Computed values

DFT (r2SCAN) run on tetragonal Sr₂Zn₄InAl₃ (P-4m2), neutral V_Zn center (site 2 of 3), supercell of 30 atoms finished: avg. 1NN radial relaxation around the defect (+ outward, − inward) = -0.615 Å, largest displacement of a host atom = 0.616 Å
DFT (r2SCAN) run on tetragonal Ca₂AuNi₃Ge₄ (P-4m2), neutral Ge_Ni center (4-fold site), supercell of 30 atoms finished: avg. 1NN radial relaxation around the defect (+ outward, − inward) = 0.183 Å, largest displacement of a host atom = 0.188 Å